* CHC* → CH* + C* on Rh(100): harmonic transition-state theory on RPBE//rev-vdW-DF2 log10 of the forward rate constant in s⁻¹ (200 °C) 0.4, log10 of the forward rate constant in s⁻¹ (300 °C) 2.5, log10 of the forward rate constant in s⁻¹ (400 °C) 4.1, log10 of the backward rate constant in s⁻¹ (300 °C, per site at unit coverages) -4.2
* RuH2(PF3)4* dissociation to RuH(PF3)4* + H* on O/Ru(0001) with 7.5 O atoms/nm², in-plane cell area 1.59 nm²: harmonic transition-state theory on r2SCAN+rVV10//rev-vdW-DF2 (remark: the same calculation in rev-vdW-DF2 missed its lab check on clean surfaces' barriers; an adsorbed state may be short-lived; it may split as it lands; may be too fast, as any rise to the separated fragments isn't counted) log10 of the forward rate constant in s⁻¹ (200 °C) 6.7, log10 of the forward rate constant in s⁻¹ (300 °C) 7.8, log10 of the forward rate constant in s⁻¹ (400 °C) 8.6
* reaction CuI* → Cu* + I* on Al/Cu-terminated θ-CuAl2(101): harmonic transition-state theory on optB88-vdW//rev-vdW-DF2 (remark: the same calculation in rev-vdW-DF2 missed its lab check on barriers) log10 of the forward rate constant in s⁻¹ (200 °C) 11.9, log10 of the forward rate constant in s⁻¹ (300 °C) 11.9, log10 of the forward rate constant in s⁻¹ (400 °C) 12.0, log10 of the backward rate constant in s⁻¹ (300 °C, per site at unit coverages) 11.1, log10 of the reaction probability per collision from the gas (300 °C) 0.0
* surface Al(CH3)2Cl splitting into Al(CH3)Cl and CH3, all adsorbed, on Al/Ni-terminated NiAl(110) precovered with 8.5 CO per nm², in-plane cell area 0.94 nm²: harmonic transition-state theory on RPBE//rev-vdW-DF2 (remark: the barrier may be too high, as the path starts above the reactants' lowest state; may be too fast, as any rise to the separated fragments isn't counted; the reactant is unbound in this method, so this means little) log10 of the forward rate constant in s⁻¹ (200 °C) 2.0, log10 of the forward rate constant in s⁻¹ (300 °C) 3.8, log10 of the forward rate constant in s⁻¹ (400 °C) 5.1